According to HISS, Ag<sub>2</sub>NiGeSe<sub>4</sub> (I-4, tetragonal) (opposite spins on successive (001) layers) (remark: doubtful) has a computed band gap of 1.62 eV.
According to PET-OMAD-S (machine-learned potential), Sr<sub>2</sub>HgGe (strontium mercury germanide) (Pm-3m, cubic) has a ΔH<sub>f</sub> of -0.54 eV/atom.
According to N12, CoSnF<sub>6</sub> (cobalt tin fluoride) (R-3, rhombohedral) has a maximum local spin moment of 2.650 μ_B.
According to HSE, MgHg<sub>5</sub>Se<sub>6</sub> (magnesium mercury selenide) (R3, rhombohedral) has a computed band gap of 0.43 eV.
According to GGA-PBEsol, Na2MgC2O6 (R-3) has a computed direct gap E<sub>g</sub>,dir of 4.518 eV.
According to r²SCAN, Sr<sub>2</sub>Ti<sub>2</sub>Sb<sub>2</sub>OF<sub>2</sub> (I4/mmm, tetragonal) (biaxial ε<sub>∥</sub> = +2.25%, (001) plane) has a strain perpendicular to the (001) plane of -2.414 %.
According to PBEsol+SOC, Ni7Pd2 (P-62m) has a density of states within about 0.2 eV of the Fermi energy of 1.904 states/eV per atom, a maximum local spin moment of 0.734 μ_B and a maximum on-site orbital magnetic moment (absolute value) of 0.067 μ_B.
According to GGA-PBEsol, Ca<sub>2</sub>IrBiO<sub>6</sub> (calcium iridium bismuth oxide) (R-3, rhombohedral) has a ΔH<sub>f</sub> of -1.80 eV/atom.
According to GGA-PBEsol, PuGe (Pnma) has a spin polarization near the Fermi level of 84.12 %, an isotropic shear modulus μ (Hill approximation) of 29.69 GPa, a Young's modulus (Voigt–Reuss–Hill average) of 78.05 GPa, a largest normal-mode wavenumber at the simulation cell's Brillouin-zone center of 192.2 cm-1, a maximum local spin moment of 5.022 μ_B and a Poisson's ratio ν<sub>H</sub> in the Hill approximation of 0.314.
At the GGA-PBEsol level, Y2FeC (Immm) (-1% biaxial strain in the (001) plane) shows a longest Fe bond length in the first coordination shell of 1.798 angstrom and a strain perpendicular to the (001) plane of 1.150 %.
At the r²SCAN level, a sheet of Sb4SSeTe4 (-1% uniaxial strain along a shortest lattice vector) shows an a-axis length of 4.132 angstrom, a lattice constant b of 7.347 angstrom, an average nearest-neighbor distance of 2.838 angstrom, a vertical distance between the top and bottom atoms of 7.425 angstrom, a shortest Te nearest-neighbour distance of 2.882 angstrom and a longest Te bond length in the first coordination shell of 3.325 angstrom.
At the GGA-PBEsol level, La2AlGaO6 (R-3) shows a ΔH<sub>f</sub> of -3.13 eV/atom.
At the HSE level, the Zr-Ti-Cu-Ag compound Zr<sub>4</sub>Ti<sub>4</sub>CuAg<sub>3</sub> (I4mm, tetragonal) shows a computed band gap of 0.00 eV.
At the GGA-PBEsol level, ZrTiS<sub>4</sub> (zirconium titanium sulfide) (I-4, tetragonal) shows a directionally averaged hole effective mass (harmonic mean) of 2.035 m_e.
According to GGA-PBEsol, the Fe-Ti-Ga compound FeTi<sub>2</sub>Ga<sub>2</sub> (P4/mbm, tetragonal) has a density ρ of 6.623 g/cm³, an average nearest-neighbor distance of 2.480 angstrom, an a-axis length of 6.357 angstrom, a c of 3.611 angstrom and a mean Ga-site bond distance (CN = 9) of 2.563 angstrom.
At the AM05 level, CoGeO<sub>3</sub> (R32, rhombohedral) shows a net magnetization of 0.60 μ_B/atom.